Calculated properties

Crystal, Symmetry, Functional, Real part ε_1 of the complex permittivity for 633 nm light, Imaginary part of the dielectric constant at a wavelength of 633 nm
Zr2Rh5In, Pbam, DFT (r2SCAN), 15, 29
LuNiGa, Pnma, DFT (r2SCAN), -4.1, 19
tetragonal Nb₄WIr₅, P4/mmm, DFT (r2SCAN), 12, 25
Pd9Au2Sn, P4/mmm, DFT (r2SCAN), -11, 17
rhombohedral Y₈CN₃S₄, R3̄m, DFT (r2SCAN), 1.7, 2.3
NbRuPt, Cmcm, DFT (r2SCAN), 0.35, 36
monoclinic ZrCu₄Al₂, P2₁/m, DFT (r2SCAN), -1.5, 19
BaAuSn4, Cmcm, DFT (r2SCAN), -5.2, 26
monoclinic Ca₂Zn₃Ga, Cm, DFT (r2SCAN), -6.5, 25
V4InGeN2, P-6m2, DFT (r2SCAN), 1.8, 17
orthorhombic LaScSi₃, Cmcm, DFT (r2SCAN), -3.2, 19
orthorhombic Li₃CdSi, Cmcm, DFT (r2SCAN), 8.3, 6.9
tetragonal ReGa₃, P4₂/mnm, DFT (r2SCAN), 8.7, 8.9
monoclinic La₃Cu₄Ga₂, C2/m, DFT (r2SCAN), -7.2, 15
monoclinic La₄ReBr₅, C2/m, r2SCAN+rVV10, 8.1, 5.2
cubic Pd₂TiIn, Fm3̄m, DFT (r2SCAN), 5.9, 16